With HSE06 hybrid DFT, we obtain for MoVSe2Te2 [P3m1, No. 156] a calculated band gap of 0.00 eV. With PBEsol+D3(BJ), we obtain for the Ba-Cd compound Ba2Cd [I4/mmm, No. 139] (remark: doubtful: it includes the strain energy of another functional's geometry) an energy of formation of -0.15 eV per atom. Calculations on niobium molybdenum nitride (NbMoN2) [P63/mmc, No. 194] with r2SCAN meta-GGA yield a lattice constant a of 2.904 Å, a lattice constant c of 11.44 Å, a density of 8.623 g/cm³, a mean distance to the nearest neighbour of 2.200 Å and a mean distance from N to its 6 nearest neighbours of 2.203 Å. Calculations on the Ti-Ta-Nb-Co compound TiTaNbCo [F-43m, No. 216] with RPA@r2SCAN yield an energy of formation of -0.04 eV per atom. With HSE03, we obtain for GaAlPtNiZr8 [P4, No. 75] ((2,2) superlattice) a calculated band gap of 0.00 eV. Calculations on ZnCdAs4 [F222] (1 + 1 superlattice) with optB88-vdW yield a volume of 24.5 Å³ per atom. Calculations on the Mg-Lu-Au-Zn compound MgLuAu2Zn2 [P-3m1, No. 164] with SevenNet-l3i5 (machine-learned potential) yield a shear modulus (Hill average) of 17.13 GPa, a Young's modulus (Hill average) of 48.00 GPa, an elastic constant C11 of 142.6 GPa, an elastic constant C12 of 104.7 GPa, an elastic constant C13 of 55.82 GPa and an elastic constant C33 of 79.99 GPa. With vdW-DF3-opt2, we obtain for Sc4As2BiSb [R-3m, No. 166] ((2,2) superlattice) a density of states within about 0.4 eV of the Fermi level of 0.252 states/eV per atom. Calculations on the Ti-Pd-Pt compound Ti2Pd3Pt3 [R-3m, No. 166] ((1,1) superlattice) with PET-OMAD-S (machine-learned potential) yield a bulk modulus of 212 GPa. Calculations on iridium tin sulfide (IrSnS) [P21/c, No. 14] with r2SCAN+SOC yield an energy of formation of -0.51 eV per atom. With DFT-LDA, we obtain for a sheet of In2O (two layers, turned 180°, In over In) a work function of 4.31 eV. With HSE06 hybrid DFT, we obtain for Cu2InGaO4 [R-3m] (2 + 2 superlattice) a calculated band gap of 1.86 eV. With EV93, we obtain for nickel platinum oxide (NiPtO4) [P-3m1, No. 164] ((3,3) superlattice) a mean electron mass of 1.42 electron masses. Calculations on BiAl2Cs2AsH2 [P3m1, No. 156] ((1,1) superlattice) with DFT-LDA yield an energy of formation of -0.41 eV per atom. Calculations on PbSiGe6C2 [Pmm2] (2 + 2 superlattice) with SevenNet-l3i5 (machine-learned potential) yield an energy of formation of 0.35 eV per atom. With HSE06 hybrid DFT, we obtain for PbSnSb2O4ICl [Cm, No. 8] ((2,2) superlattice) a mean distance from Pb to its 4 nearest neighbours of 2.578 Å and a mean distance from Sn to its 4 nearest neighbours of 2.392 Å. In experiments on ScN (Fm-3m), the band gap is 0.9 eV. Calculations on cubic scandium nitride with MS-B86bl yield a calculated band gap of 0.26 eV. With r2SCAN meta-GGA, we obtain for chromium molybdenum phosphide (CrMoP2) [P-3m1, No. 164] ((3,3) superlattice) a density of states within about 0.4 eV of the Fermi level of 0.506 states/eV per atom. With DFT (PBEsol), we obtain for MnRb2Br2Cl2 [Cmm2, No. 35] ((2,2) superlattice) (remark: not the ground state) a mean distance from Cl to its nearest neighbour of 2.483 Å. Calculations on ordered Hf1.5Zr1.5Pt2Ni [P-1, No. 2] ((2,2) superlattice) with SevenNet-l3i5 (machine-learned potential) yield a shear modulus (Hill average) of 27.12 GPa, a Young's modulus (Hill average) of 76.67 GPa, a Poisson's ratio (Hill average) of 0.414, a longitudinal speed of sound in a polycrystal of 3.779 km/s, a transverse speed of sound in a polycrystal of 1.450 km/s and an elastic Debye temperature of 185.8 K. With HSE06 hybrid DFT, we obtain for gadolinium indate [P-3m1, No. 164] ((2,2) superlattice) a net moment of 1.40 μB per atom. With r2SCAN meta-GGA, we obtain for Sc2TaNbN4 [R3m] (2 + 2 superlattice) an energy of formation of -1.77 eV per atom. Calculations on the Ta-Mn compound Ta5Mn [Cmmm, No. 65] with SevenNet-l3i5 (machine-learned potential) yield a bulk modulus of 203 GPa. With TPSS, we obtain for ordered LiLuPdSi0.5Ge0.5 [R3m, No. 160] ((1,1) superlattice) a hole mass (harmonic mean over directions) of 0.224 m_e. Calculations on CsSbS2 [R3m, No. 160] with PET-OMAD-S (machine-learned potential) yield a bulk modulus of 40 GPa. Calculations on ordered Sn0.5Ge0.5O2 [Pmma, No. 51] ((2,2) superlattice) with DFT (PBEsol) yield a mean electronic relative permittivity of 4.197 and a long-wavelength refractive index (mean over directions) of 2.049. Calculations on Rb2Zn2AsP [P-6m2] (1 + 1 superlattice) with HSE06 hybrid DFT yield a volume of 27.8 Å³ per atom. Calculations on Hf6PtPd [Pm-3] with HSE12s yield a calculated band gap of 0.00 eV. With DFT (PBEsol), we obtain for niobium molybdenum carbide (NbMoC2) [P63/mmc, No. 194] a volume of 10.8 Å³ per atom. With rev-vdW-DF2, we obtain for ordered GaTe0.25Se0.25S0.5 [P3m1, No. 156] ((2,2) superlattice) a volume of 24.8 Å³ per atom. Calculations on titanium tungsten carbide (Ti2W2C3) [C2/m, No. 12] with r2SCAN meta-GGA yield a lattice constant a of 10.08 Å, a lattice constant b of 3.042 Å, a lattice constant c of 5.254 Å, a density of 10.50 g/cm³, a mean distance to the nearest neighbour of 2.100 Å and a β of the conventional cell of 101.2 °. With HSE06 hybrid DFT, we obtain for the Ti-Cu compound Ti2Cu3 [I4/mmm, No. 139] a calculated band gap of 0.00 eV.